β-silicon nitride, Re at the Si position, charge 0, spin 1/2, about Cs symmetry, nucleus: N with 2 Si at 1.72 Å and 1 Re at 2.04 Å, 2.04 Å from the atom with the most spin | r²SCAN on HSE06 geometries (remark: in a test radical the isotropic part was over 25% off the all-electron value) | ¹⁴N Fermi contact hyperfine constant: -3.75 MHz | nitrogen-14 anisotropic hyperfine parameter (A∥ − a)/2: 0.82 MHz
corundum (aluminum oxide), Mg at the Al position complexed with Ge at the Al position, most stable geometry for each charge state | HSEsol (remark: the pair may not be bound; its two charges lie on unlike sites or axes; not checked against measurements) | transition level (0/-2) above E_v: 6.24 eV | pressure dependence of the (0/-2) level above E_V, d(E_T − E_V)/dP: 36 meV/GPa | ∂(E_CBM − ε(0/-2))/∂P: 13 meV/GPa
wurtzite GaN in P63mc, Be on Ga's site next to a vacancy of Ga, charge -1, spin 3/2, about C1 symmetry, nucleus: Ga with 4 N at 1.93 to 1.97 Å, 1.93 Å from the atom with the most spin | DD-PBE0 on HSE06 geometries (remark: the isotropic part lacks core polarization) | isotropic hyperfine parameter a(⁶⁹Ga): -36.6 MHz | Ga-69 dipolar hyperfine constant A_dip (A∥ = A_iso + 2A_dip): 1.27 MHz
CH3CCH* → CH3CC* + H*, Al/Cu-terminated η2-CuAl(001), axes b < c < a | rev-vdW-DF2 (remark: this method missed its lab check) | forward barrier E_a,fwd, referenced to the adsorbed reactant: 1.57 eV | apparent activation energy relative to the gas-phase reactant: -0.37 eV
the aqueous cleavage of the Si-N bond of Si(NH2)F2-NHSiH3 (a cluster model of silicon nitride) by F⁻ with NH4⁺, 3 further explicit waters, etchant at 1 mol/L, its parts already together, associative path | PBE0-D3(BJ)/SMD//B3LYP-D4 (remark: this method missed its lab check; probably overstates the barrier, as another protonated group would leave first; ωB97M-V's Si-N barriers are far below those from measured etch rates) | free energy of activation ΔG_act (25 °C, max. rise from reactants or any prior minimum): 32.9 kJ mol⁻¹ | log10 of the Eyring rate constant per bond (s⁻¹) at 25 °C and 1 M preassociated etchant: 7.0
H3PO4-assisted hydrolysis of the Si-O bond of SiH3-OH in aqueous solution, plus 3 explicit H2O, etchant conc. 1 M, proceeding associatively | ωB97M-V/SMD//B3LYP-D4 (remark: this method missed its lab check) | E_el(reactant complex) − E_el(separated reactants): -33.0 kJ mol⁻¹ | E_el(TS1) − E_el(separated reactants) for Si–O bond formation with H transfer: 4.2 kJ mol⁻¹ | ΔE_el(separated reactants → intermediate adduct): 1.3 kJ mol⁻¹ | ΔE(TS2, Si–O cleavage + H transfer) vs. separated reactants: 3.1 kJ mol⁻¹ | ΔE_elec of the product complex vs. separated reactants: -28.5 kJ mol⁻¹
gas-phase protolysis Ru(C2H5)Cp(CO)2 + CH3SH → Ru(CH3S)Cp(CO)2 + C2H6 | r²SCAN-D4//ωB97X-D3(BJ) (remark: the same calculation in ωB97M-V missed its lab check on transition metals' reaction enthalpies) | ΔH_rxn at 298 K: -79.7 kJ mol⁻¹
Zr_Nb in NbSi2(10-12) (Si-terminated, site depth 1.2 Å) | r²SCAN+rVV10 on rescaled rev-vdW-DF2 geometries (remark: the same calculation in rev-vdW-DF2 missed its lab check on pure metals) | substitution energy of Zr for Nb relative to bulk Zr and bulk Nb: -0.24 eV | segregation energy relative to the equivalent site 4.1 Å below the surface (negative if this site is favored): -0.51 eV